DFT results

* CdPd3 [Pm-3m]: DFT (LDA) density of states within about 0.4 eV of the Fermi level 0.887 states/eV per atom
* Hf5IrNi2 [Fmmm], neutral missing Ir atom (v_Ir), 32-atom cell: DFT (LDA) density of states within about 0.4 eV of the Fermi level 1.059 states/eV per atom
* CN6Ta5W2 [P3m1], Nb-for-Ta substitution (Nb_Ta) (site 3 of 5), 20% Nb: AM05 density of states within about 0.4 eV of the Fermi level 0.306 states/eV per atom
* Ge3C [Imm2], (010) surface, 11.8 Å film: DFT-r2SCAN (remark: doubtful) density of states within about 0.2 eV of the Fermi level 0.340 states/eV per atom